With rev-vdW-DF2, we obtain for bond cleavage in adsorbed SiH₂I yielding SiHI* + H* on the Mo/Si termination of tetragonal MoSi₂(110) a Si-H bond length in the transition state (breaking bond) of 2.36 Å, a ν‡ (magnitude of the imaginary frequency, fixed slab) of 69 1/cm, a Q_ads^TS (Bader, net) of -0.47 e and a ZPE correction to the forward barrier of -0.08 eV.
With rev-vdW-DF2, we obtain for the reaction SiH* → H* + Si* on Ru(0001) a Si-H bond length in the transition state (breaking bond) of 2.09 Å, a ν‡ (magnitude of the imaginary frequency, fixed slab) of 284 1/cm, a Q_ads^TS (Bader, net) of 0.37 e and a ZPE correction to the forward barrier of -0.06 eV.
With rev-vdW-DF2, we obtain for *Si₃H₈ + *Br → *SiH₃SiH₂SiH₂ + *HBr over Si-terminated TiSi(210) (cell axes b < c < a) (remark: a lower path, on which other bonds change too, may exist) a Si-H bond length in the transition state (breaking bond) of 2.25 Å, a length of the forming H-Br bond in the transition state of 1.49 Å, a ν‡ (magnitude of the imaginary frequency, fixed slab) of 488 1/cm, a Q_ads^TS (Bader, net) of -1.23 e and a ZPE correction to the forward barrier of -0.11 eV.
With rev-vdW-DF2, we obtain for the TiSi₂(131) surface step SiH₃Cl(ad) → SiH₂Cl(ad) + H(ad) (Strukturbericht C54, Si/Ti-terminated, cell edges a < b < c) (remark: it probably has a faster way to split) a Si-H bond length in the transition state (breaking bond) of 1.91 Å, a ν‡ (magnitude of the imaginary frequency, fixed slab) of 209 1/cm, a Q_ads^TS (Bader, net) of -0.84 e and a ZPE correction to the forward barrier of -0.07 eV.
With rev-vdW-DF2, we obtain for the reaction SiH3OCH(CH2N(CH3)2)(CH3)* → SiH2OCH(CH2N(CH3)2)(CH3)* + H* on Cu(111) (remark: it probably has a faster way to split; DFT didn't follow the whole path) a Si-H bond length in the transition state (breaking bond) of 1.53 Å, a ν‡ (magnitude of the imaginary frequency, fixed slab) of 40 1/cm, a Q_ads^TS (Bader, net) of -0.04 e and a ZPE correction to the forward barrier of 0.01 eV.
With rev-vdW-DF2, we obtain for H loss from SiH₂N(C(CH₃)(NCH₃))(CH₃)* to give SiHN(C(CH₃)(NCH₃))(CH₃)* + H* on the Ni/Si-terminated (111) facet of NiSi (remark: the barrier may be too low, as DFT didn't follow the whole path) a Si-H bond length in the transition state (breaking bond) of 2.15 Å, a ν‡ (magnitude of the imaginary frequency, fixed slab) of 449 1/cm, a Q_ads^TS (Bader, net) of -0.33 e and a ZPE correction to the forward barrier of -0.06 eV.
Calculations on the reaction SiH2Cl* → SiHCl* + H* on Rh(211) with rev-vdW-DF2 yield a Si-H bond length in the transition state (breaking bond) of 2.06 Å, a ν‡ (magnitude of the imaginary frequency, fixed slab) of 134 1/cm, a Q_ads^TS (Bader, net) of 0.48 e and a ZPE correction to the forward barrier of -0.02 eV.
Calculations on the elementary step SiH₃Cl* → SiH₂Cl* + H* on the Si-terminated (011) surface of IrSi (axes b < a < c) with rev-vdW-DF2 yield a Si-H bond length in the transition state (breaking bond) of 1.58 Å, a ν‡ (magnitude of the imaginary frequency, fixed slab) of 55 1/cm, a Q_ads^TS (Bader, net) of 0.01 e and a ZPE correction to the forward barrier of -0.02 eV.